Simulation summary

r2SCAN ΔSCF on r2SCAN+rVV10 geometries gives an N atom (in a molecule with no bond to the surface; bonded to 2 C and Hf; one of 4 alike) of intact adsorbed Hf(NEt2)4 on β-Si3N4(0001) surface with 6.0 NH2 and 6.0 NH groups per nm² (surface concentration Γ = 0.67 nm⁻²) (remark: not checked against measurements) a core-level N 1s binding-energy shift (relative to N bonded to 2 C and Hf in gaseous Hf(NEt2)4) of -0.68 eV, an initial-state part of the N 1s shift (relative to N bonded to 2 C and Hf in gaseous Hf(NEt2)4) of 0.08 eV and a final-state (screening) part of the N 1s shift (relative to N bonded to 2 C and Hf in gaseous Hf(NEt2)4) of -0.76 eV.

r2SCAN meta-GGA gives an In atom (bonded to 6 O; 2.57 Å from the defect) at interstitial H (charge -1; as a hydroxyl; nearest metals In at 2.5 Å, In at 2.6 Å, In at 2.6 Å, In at 2.8 Å and In at 2.9 Å) in amorphous In-Zn oxide (In:Zn = 5:1) (remark: not checked against measurements; a learned potential made the glass; it may ionize in a larger cell; metals trap two of the electrons, and in HSE06 such forms are almost never as stable as charge +1; without the cell's charged background, about 0.2 eV higher per unit of positive charge; with the core hole its sign may differ) an initial-state In 1s binding-energy shift (relative to its element's mean in the defect-free film) of 0.07 eV and an initial-state In 1s binding-energy shift (relative to the same atom without the defect) of 0.43 eV.

optB88-vdW//rev-vdW-DF2 gives the reaction Al(CH3)(Cp)* → Al(CH3)* + (Cp)* on Al/Ru-terminated RuAl(110) (remark: this method puts whole depositions too far uphill; an adsorbate's ring lies on the surface, and has nearly left its metal) a reaction energy (each species adsorbed separately) of -0.35 eV.

rev-vdW-DF2 gives the reaction cyclo[CH(O)CHCHCH2CHCH]* → cyclo[CH(O)CHCHCHCHCH]* + H* on Rh(100) a C-H distance in the transition state (breaking bond) of 1.62 Å, a magnitude of the transition state's imaginary frequency (rigid slab) of 798 cm-1, a net Bader charge on the adsorbate in the transition state of -0.60 e and a zero-point correction to the forward barrier of -0.17 eV.

r2SCAN ΔSCF predicts that a gallium-for-silicon substitution neighboring a carbon-on-silicon antisite defect in 4H-carborundum (4H polytype, charge -1, on the Si site with 4 C at 1.89 to 1.90 Å and the Si site with 4 C at 1.88 to 1.89 Å, atom: C with 4 C at 1.63 to 1.69 Å, part of the defect) (remark: such values missed their lab check) has a core-level C 1s binding-energy shift (relative to the mean over C's sites in the perfect crystal) of 2.93 eV, an initial-state part of the C 1s shift (relative to the mean over C's sites in the perfect crystal) of 3.11 eV and a final-state (screening) part of the C 1s shift (relative to the mean over C's sites in the perfect crystal) of -0.18 eV.

RPBE//rev-vdW-DF2 predicts that the elementary step HCN* → CH* + N* on Si-terminated WSi2(112) (tetragonal phase) at an initial N* coverage of 12.1 nm⁻² (cell cross-section 1.24 nm^2) (remark: the surface itself rearranges; the layer rearranges into a higher form than its reference, and a lower one may exist; the layer has a lower arrangement that the search missed; the barrier may be too high, as the path starts above the reactants' lowest state; the saddle has no imaginary mode on a rigid slab; counts from the reactant's rearranged layer; the top may be too high, as its layer is in a higher form than the reactant's; may include a further rebuilding of the surface; a lower path, on which other bonds change too, may exist; the barrier may be too low, as DFT didn't follow the whole path) has a reverse activation barrier from the separately adsorbed products of 2.05 eV.

RPBE//rev-vdW-DF2 predicts that CoCp2 adsorbed on Co/Si-terminated CoSi(100) precovered with 3.8 I per nm² (cell cross-section 1.56 nm^2) (remark: the same calculation in rev-vdW-DF2 missed its lab check on clean surfaces; the search may have missed a lower arrangement of the layer) has an adsorption energy (negative if bound) of -0.50 eV and a change in adsorption energy from the clean surface (positive if weaker) of -0.22 eV.

ωB97X-D3(BJ) predicts that the gas-phase ligand exchange Ti(N(CH3)2)2Cl2 + BH3 → TiH(N(CH3)2)Cl2 + BH2N(CH3)2 has a Ti-N distance (reacting bond in the first reactant) of 1.84 Å, a Ti-N Mayer bond order (reacting bond in the first reactant) of 1.15, a Hirshfeld charge on the Ti in the first reactant of 0.45 e, a B-H distance (reacting bond in the second reactant) of 1.20 Å, a B-H Mayer bond order (reacting bond in the second reactant) of 0.98 and a Hirshfeld charge on the B in the second reactant of 0.18 e.

TASK on r2SCAN+rVV10 geometries gives a ferroelectric o-phase (Pca21) Hf0.5Zr0.5O2 (001) layer between two grounded Ti-terminated TiN (111) contacts (t = 8 cation planes, cation-ordered alloy, rock-salt TiN strained to lattice-match the film, sharp single-domain model, P measured from the cubic fluorite phase, Mo substituted for the electrode metal in its first plane at the top interface, P directed toward the top interface) (remark: the same calculation in HSE06 missed its lab check) an electron barrier (interface that the polarization points away from) of 1.25 eV, an electron barrier (interface that the polarization points toward) of 2.31 eV, a hole barrier (interface that the polarization points away from) of 4.11 eV and a hole barrier (interface that the polarization points toward) of 3.05 eV.

transition-state theory on r2SCAN+rVV10 predicts that a single Mg adatom at a close-packed step of Ag(100) (remark: this method missed its lab check on barriers; the prefactor is assumed, and may be tenfold off) has a rate per path of descending the step by exchange (25 °C) of 1.2e+06 s⁻¹, a rate per path of descending the step by exchange (100 °C) of 2.5e+07 s⁻¹, a rate per path of descending the step by exchange (250 °C) of 8.1e+08 s⁻¹ and a rate per path of descending the step by exchange (400 °C) of 5.6e+09 s⁻¹.

RPBE//r2SCAN+rVV10 predicts that the etch step F(g) → F (on the site's own Si), with the surface's Ge-Si (the named bond) parted (the first reaction of F• near the Si-Ge back bond of (*Ge)2(*SiF)SiF; Ge in place of two of the site's Si neighbours) on Si(100)-(2×1), with one F on each dimer atom (1.18 nm² cell) (remark: r2SCAN+rVV10 missed its lab check on barriers; a barrierless path may exist; a lower path may exist; another bond may react more easily; semilocal DFT tends to lower or remove radicals' barriers; the etchant has already bound at the start; the path was followed in a higher electronic state; the saddle may be that of another motion) has an activation barrier (from the start of the path) of 0.11 eV and a transition-state energy (relative to the separated reactants) of -2.32 eV.

r2SCAN meta-GGA predicts that Ge solute at the (11-24)[1-100] symmetrical tilt grain boundary in hcp Ru (solute on the Ru site 1.2 Å away from the interface plane, boundary area of 0.65 nm² per solute atom) (remark: this method missed its lab check) has a segregation energy from a substitutional site in bulk Ru (negative if bound) of -1.04 eV.

HSE06+D3(BJ) predicts that F at an O vacancy near the interface of amorphous Al2O3 with SnO(001) (within SnO, 2.7 Å from interface no. 1) (remark: one site in one model; its depth differs with its charge; this method missed its lab check) has an isotropic Sn-119 hyperfine coupling of the atom with the most spin (charge state 0) of 568.9 MHz.

r2SCAN meta-GGA predicts that N-doped ZnTe (F-43m, 6.25% of Te sites substituted, 1.1×10²¹ cm⁻³) (ordered neutral dopants, r2SCAN+rVV10 lattice parameters of the pristine host, spin-orbit coupling neglected) (remark: the same calculation in HSE06 missed its lab check) has a rise of the absorption edge of -0.157 eV, an optical effective mass of the holes of 0.586 m_e and a unscreened plasma energy of 1.62 eV.

r2SCAN ΔSCF on r2SCAN+rVV10 geometries gives a surface Ge atom (bonded to 3 Ge, and to F of the adsorbate; 0.1 Å below the adsorbate-free surface's top heavy atom) beside reacted F2 (split into HF (with H from the slab, with no bond to the surface) and F (on Ge)) on H-terminated Ge(100)-(2×1) (one H per dimer atom) (surface concentration Γ = 0.78 nm⁻²) (remark: a 3p hole stands in for the 3d one; other products may be lower) a core-level Ge 3d5/2 binding energy (from the vacuum level of the adsorbate-free surface, calibrated to one measured line) of 34.46 eV, a core-level Ge 3d5/2 binding-energy shift (relative to the substrate's own line) of 0.80 eV, an initial-state part of the Ge 3d5/2 shift (relative to the substrate's own line) of 0.53 eV and a final-state (screening) part of the Ge 3d5/2 shift (relative to the substrate's own line) of 0.27 eV.

r2SCAN+rVV10//rev-vdW-DF2 predicts that the reaction Ir(C2H4)2(acac)* → Ir(CH3C(O)CC(CH3)O)(C2H4)2* + H* on Ir(111) precovered with 2.5 acac per nm² (1.61 nm² cell, acac: acetylacetonate) (remark: the same calculation in rev-vdW-DF2 missed its lab check on clean surfaces' barriers; the barrier may be far too high, as the path may not begin at the reactant's lowest pose; it binds differently on the clean surface) has an energy of the transition state less that on the clean surface, both relative to the gas of 1.99 eV.